Simulation summary

When a 2D sheet of monoclinic Mo2S3Se [P21/m, #11] (2-layer stack) is calculated with r²SCAN+rVV10, the mh* (harmonic average over directions) is 0.955 m_e. When cubic Ti4Ni3PtSi4 [P-43m, #215] is calculated with DFT (PBE) (remark: doubtful), the mh* (harmonic average over directions) is 0.923 m_e. We ran LAK on orthorhombic GeSiO4 [Pmmm, #47] and found that its mh* (harmonic average over directions) is 1.387 m_e. We ran DFT (PBEsol) on orthorhombic Sc2AlInN4 [Pmm2, #25] (remark: doubtful) and found that its mh* (harmonic average over directions) is 0.583 m_e. When ZrSn2S3Se3 [Cm] is calculated with GLLB-SC, the mh* (harmonic average over directions) is 0.464 m_e. When a sheet of W3MoS6Se2 [Cm] (2 layers) is calculated with optB88-vdW, the mh* (harmonic average over directions) is 0.942 m_e. When AlGa5As4Sb2 [P1] is calculated with r²SCAN+D3(BJ), the mh* (harmonic average over directions) is 0.115 m_e. We ran PBE+D3(BJ) on a 2D sheet of tetragonal LaOI [P4/nmm, #129] (1L) (remark: doubtful) and found that its mh* (harmonic average over directions) is 0.587 m_e.